DFT results

Q: What does r²SCAN give for the magnesium-zirconium pair (Mg_Si–Zr_Si) in α-quartz SiO2 (P3221, #154) (charge -2, atom: Mg with 4 O at 1.87 to 1.92 Å, part of the defect)?
A: The ground-state Bader charge of Mg is 1.66 e.

Q: What does r²SCAN give for an Mg atom occupying an Ti site in amorphous Ti35Al15N50 (unweighted average over sites) (remark: a learned potential made the glass)?
A: The net atomic charge of Mg from Bader analysis is 1.70 e, the V_Bader(Mg) is 5.0 Å3, the magnetic moment of the magnesium atom, m(Mg) is 0 μ_B and the NN distance around Mg is 2.05 Å.

Task: estimate the r²SCAN result for Mg on In's site next to Zn on In's site in bixbyite In2O3 (Ia-3) (charge 0, on the In site with 6 O at 2.13 to 2.23 Å, atom: Mg with 6 O at 2.04 to 2.12 Å, part of the defect).
Answer: ground-state Bader charge of Mg 1.69 e